When the etch step (*Ge)(*GeH)GeF2 + HCl(g) → (*Ge)GeClF2 + *GeH2 (HCl breaking the Ge-Ge chain bond; once the site has reacted with 1 HF) on Ge(110), with one H on each top Ge atom (1.36 nm² cell) is calculated with transition-state theory on RPBE//r2SCAN+rVV10 (remark: r2SCAN+rVV10 missed its lab check on barriers), the decadic logarithm of the barrier-crossing frequency per vacant site in s⁻¹ from the gas at 1 Torr and 25 °C is -23.9, the decadic logarithm of the barrier-crossing frequency per vacant site in s⁻¹ from the gas at 1 Torr and 250 °C is -12.5 and the decadic logarithm of the barrier-crossing frequency per vacant site in s⁻¹ from the gas at 1 Torr and 600 °C is -6.2.
When the reaction Si2H6(g) → SiH3* + SiH3* (dissociative adsorption; SiH3 goes to the As atom and SiH3 to the Si atom) at the two atoms of one dimer (bare Si and bare As) on 2×1-reconstructed Si(001), otherwise H-terminated (2.36 nm² surface cell) is calculated with transition-state theory on RPBE//r2SCAN+rVV10 (remark: r2SCAN+rVV10 missed its lab check on barriers), the log10 of the number of barrier crossings per second per free site from the gas at 1 Torr, 400 °C is -3.8, the log10 of the number of barrier crossings per second per free site from the gas at 1 Torr, 600 °C is -2.3, the log10 of the number of barrier crossings per second per free site from the gas at 1 Torr, 800 °C is -1.3 and the log10 of the number of barrier crossings per second per free site from the gas at 1 Torr, 1000 °C is -0.6.
We ran transition-state theory on HSE06-D3(BJ)//r2SCAN+rVV10 on the etch step (*Si)2(*SiF)CF + HF(g) → (*Si)(*SiF)CHF + *SiF (HF breaking the C-Si back bond; C in place of the reacting Si atom) on F/Si(100)-(2×1) with F-Si-Si-F dimers (1.18 nm² surface cell) (remark: r2SCAN+rVV10 missed its lab check on barriers) and found that its decadic logarithm of the barrier-crossing frequency per vacant site in s⁻¹ from the gas at 1 Torr and 25 °C is -22.6, its decadic logarithm of the barrier-crossing frequency per vacant site in s⁻¹ from the gas at 1 Torr and 250 °C is -11.6, its decadic logarithm of the barrier-crossing frequency per vacant site in s⁻¹ from the gas at 1 Torr and 600 °C is -5.7, its log10 of the forward rate constant (s⁻¹) at 25 °C, starting from the adsorbed reactant is -17.4, its log10 of the forward rate constant (s⁻¹) at 250 °C, starting from the adsorbed reactant is -4.6 and its log10 of the forward rate constant (s⁻¹) at 600 °C, starting from the adsorbed reactant is 2.3.
We ran transition-state theory on rev-vdW-DF2//r2SCAN+rVV10 on the reaction O-H* + SiH3(NSi2H6) → O-SiH2(NSi2H6)* + H2 (first ligand exchange) on (101) face of α-cristobalite (SiO2) bearing 4.9 single silanols (≡Si–OH) per square nanometre (1.63 nm² supercell) (remark: r2SCAN+rVV10 missed its lab check on barriers) and found that its log10 of the number of barrier crossings per second per free site from the gas at 1 Torr and 100 °C is -13.1, its log10 of the number of barrier crossings per second per free site from the gas at 1 Torr and 200 °C is -10.4, its log10 of the number of barrier crossings per second per free site from the gas at 1 Torr and 300 °C is -8.7, its log10 of the number of barrier crossings per second per free site from the gas at 1 Torr and 400 °C is -7.4, its log_10 k(100 °C) for barrier crossing by the adsorbed reactant (k in s⁻¹) is -7.6 and its log_10 k(200 °C) for barrier crossing by the adsorbed reactant (k in s⁻¹) is -3.6.
We ran transition-state theory on rev-vdW-DF2//r2SCAN+rVV10 on the etch step *HfBr + HBr(g) → *HfBr-Br + H (on 1 O) (HBr splitting its H-Br bond; once the site has reacted with 1 HBr) on clean surface of amorphous HfO2 (1.19 nm² surface cell) (remark: not checked against measurements; a barrierless path may exist; a lower path may exist; one patch of a glass that a learned potential made) and found that its common logarithm of the reaction frequency per free site in s⁻¹ at 25 °C, gas supplied at 1 Torr is -1.9, its common logarithm of the reaction frequency per free site in s⁻¹ at 250 °C, gas supplied at 1 Torr is -0.5, its common logarithm of the reaction frequency per free site in s⁻¹ at 600 °C, gas supplied at 1 Torr is 0.4, its base-10 logarithm of the forward rate constant in s⁻¹ at 25 °C, with the adsorbed state as the initial state is -1.4, its base-10 logarithm of the forward rate constant in s⁻¹ at 250 °C, with the adsorbed state as the initial state is 4.2 and its base-10 logarithm of the forward rate constant in s⁻¹ at 600 °C, with the adsorbed state as the initial state is 7.1.
We ran transition-state theory on HSE06-D3(BJ)//r2SCAN+rVV10 on the reaction GeH4(g) → GeH3* + H* (dissociative adsorption; GeH3 goes to the Ge atom and H to the Si atom) at the two atoms of one dimer (bare Si and bare Ge) on 2×1-reconstructed Si(001), otherwise H-terminated (2.36 nm² surface cell) (remark: r2SCAN+rVV10 missed its lab check on barriers) and found that its log10 of the number of barrier crossings per second per free site from the gas at 1 Torr, 400 °C is 3.2, its log10 of the number of barrier crossings per second per free site from the gas at 1 Torr, 600 °C is 3.2, its log10 of the number of barrier crossings per second per free site from the gas at 1 Torr, 800 °C is 3.2, its log10 of the number of barrier crossings per second per free site from the gas at 1 Torr, 1000 °C is 3.3, its base-10 logarithm of the rate constant (s⁻¹) at 400 °C, with the adsorbed state as the initial state is 9.5 and its base-10 logarithm of the rate constant (s⁻¹) at 600 °C, with the adsorbed state as the initial state is 10.2.
We ran transition-state theory on rev-vdW-DF2//r2SCAN+rVV10 on the ligand transfer F* + AlCl(CH3)2 → Cl* + AlF(CH3)2, which hands Cl to a top Zr atom (originally bonded to 6 F; already with 1 Cl in place of as many F) on β-ZrF4(100) slab (1.54 nm² surface cell) (remark: r2SCAN+rVV10 missed its lab check on barriers; a higher saddle may lie on the way; a lower path may exist; the products lie above the transition state) and found that its common logarithm of the reaction frequency per free site in s⁻¹ at 350 °C, gas supplied at 1 Torr is 4.5, its base-10 logarithm of the forward rate constant in s⁻¹ at 150 °C, with the adsorbed state as the initial state is 4.9, its base-10 logarithm of the forward rate constant in s⁻¹ at 250 °C, with the adsorbed state as the initial state is 6.3 and its base-10 logarithm of the forward rate constant in s⁻¹ at 350 °C, with the adsorbed state as the initial state is 7.3.
When the reaction SiH2(g) + H* → SiH3* (insertion in a surface bond) at a surface Si atom on H-passivated 4H-SiC(11-20) (1.07 nm² surface cell) is calculated with transition-state theory on ωB97M-V//r2SCAN+rVV10 (remark: not checked against measurements; a structure isn't fully relaxed), the log10 of the number of barrier crossings per second per free site from the gas at 1 Torr, 1100 °C is 4.7, the log10 of the number of barrier crossings per second per free site from the gas at 1 Torr, 1350 °C is 4.4 and the log10 of the number of barrier crossings per second per free site from the gas at 1 Torr, 1600 °C is 4.3.
When the etch step (*N)SiF3 + MeOH(g) → *NH + SiF3(OCH3)(g) (MeOH breaking the last Si-N back bond; once the site has reacted with 2 HF; the site also has a dative bond) on β-Si3N4(0001) surface with 6.0 NH2 groups and 6.0 NH groups per nm² (1.50 nm² surface cell) is calculated with transition-state theory on rev-vdW-DF2//r2SCAN+rVV10 (remark: r2SCAN+rVV10 missed its lab check on barriers; the reference surface relaxed to a lower form), the decadic logarithm of the barrier-crossing frequency per vacant site in s⁻¹ from the gas at 1 Torr and 25 °C is -5.4, the decadic logarithm of the barrier-crossing frequency per vacant site in s⁻¹ from the gas at 1 Torr and 250 °C is -2.8, the decadic logarithm of the barrier-crossing frequency per vacant site in s⁻¹ from the gas at 1 Torr and 600 °C is -1.2, the log10 of the forward rate constant (s⁻¹) at 25 °C, starting from the adsorbed reactant is -3.1, the log10 of the forward rate constant (s⁻¹) at 250 °C, starting from the adsorbed reactant is 2.8 and the log10 of the forward rate constant (s⁻¹) at 600 °C, starting from the adsorbed reactant is 6.0.
When the reaction HCl(g) → Cl* + H* (dissociative adsorption) at the two atoms of one dimer (bare As and bare As) on β phase of the clean GaAs(001)-c(4×4) surface (central dimer of the block, 1.28 nm² surface cell) is calculated with transition-state theory on HSE06-D3(BJ)//r2SCAN+rVV10 (remark: r2SCAN+rVV10 missed its lab check on barriers), the log10 of the number of barrier crossings per second per free site from the gas at 1 Torr, 400 °C is -2.4, the log10 of the number of barrier crossings per second per free site from the gas at 1 Torr, 550 °C is -1.4, the log10 of the number of barrier crossings per second per free site from the gas at 1 Torr, 700 °C is -0.6 and the base-10 logarithm of the rate constant (s⁻¹) at 400 °C, with the adsorbed state as the initial state is 4.9.
We ran transition-state theory on HSE06-D3(BJ)//r2SCAN+rVV10 on the reaction N-AlMeCl* + H → N-AlCl(CH2)* + H2 (hydrogen abstraction by a radical; following N-H* + AlMe2Cl → N-AlMeCl* + CH4; the grafted Al is bonded to one N and one NH2 of the surface) on AlN(10-10) passivated with one NH2 group per top-layer Al and one H atom per top-layer N (0.93 nm² supercell) (remark: not checked against measurements) and found that its log10 of the number of barrier crossings per second per free site from the gas at 1 Torr and 100 °C is 2.9, its log10 of the number of barrier crossings per second per free site from the gas at 1 Torr and 200 °C is 3.4, its log10 of the number of barrier crossings per second per free site from the gas at 1 Torr and 300 °C is 3.7 and its log10 of the number of barrier crossings per second per free site from the gas at 1 Torr and 400 °C is 3.9.
When the ligand transfer F* + CCl4 → Cl* + CFCl3, which hands Cl to a top Al atom (originally bonded to 6 F) on α-AlF3(01-12) at its sixfold-coordinated site (1.92 nm² surface cell) is calculated with transition-state theory on RPBE//r2SCAN+rVV10 (remark: r2SCAN+rVV10 missed its lab check on barriers; a higher saddle may lie on the way; the barrier may be largely the molecule's release from another site; the saddle may be that of another motion), the common logarithm of the reaction frequency per free site in s⁻¹ at 150 °C, gas supplied at 1 Torr is -11.1, the common logarithm of the reaction frequency per free site in s⁻¹ at 250 °C, gas supplied at 1 Torr is -8.7 and the common logarithm of the reaction frequency per free site in s⁻¹ at 350 °C, gas supplied at 1 Torr is -7.0.